Computed values

| formula | symmetry | functional | formation energy per atom [eV atom⁻¹] |
|---|---|---|---|
| cubic SrSc$_2$O$_4$ | Fd$\bar{3}$m, No. 227 | r²SCAN | -3.6 |
| orthorhombic PdIn$_5$ | Pmma, No. 51 | r²SCAN | -0.2 |
| orthorhombic V$_2$WPd | Cmmm, No. 65 | r²SCAN | -0.1 |
| triclinic Cs1 I6 Ti1 Tl2 | No. 1 | r2SCAN+U+rVV10 | -1.0 |
| tetragonal ThOs$_2$Ge$_2$ | I4/mmm, No. 139 | r²SCAN | -0.5 |
| orthorhombic Sc$_3$Cu$_4$Sn$_2$Si$_2$ | Immm, No. 71 | r²SCAN | -0.5 |
| tetragonal TaPt$_5$Zn$_4$ | P4/mmm, No. 123 | r²SCAN | -0.7 |
| Nb3OBr7 | P3m1 | r2SCAN+rVV10 | -1.3 |